{"compound": "1T-HfSe2", "space_group": "P-3m1", "system": "sheet, 1 layer", "method": "r²SCAN+rVV10", "ionization energy [eV]": 5.90}
{"compound": "HfNbS4", "space_group": "P-3m1", "system": "neutral Li interstitial, 24-atom cell", "method": "rev-vdW-DF2", "N(E) within ~0.4 eV of E_F [states/eV per atom]": 0.379}